[HSE06@PBE] wurtzite AlN (P63mc), (10-10) surface, 21.4 Å film: ionization potential = 6.53 eV [measured: AlN (P63mc): ionisation energy = 9.5 eV (air-exposed epitaxial film, unchanged after sputter and anneal, synchrotron ARUPS)]
[DFT-PBE] W2CO (P3m1), (11-20)-oriented surface, film 7.3 angstroms in thickness: ionization potential = 4.63 eV
[WC] ordered Cd0.5Hg0.5Te (R3m), (11-20)-oriented surface, film 6.9 angstroms in thickness: ionization potential = 5.02 eV
[DFT-HSE06] α-Ge, (001)-oriented surface, slab thickness 10.1 Å, H-passivated: ionization potential = 5.11 eV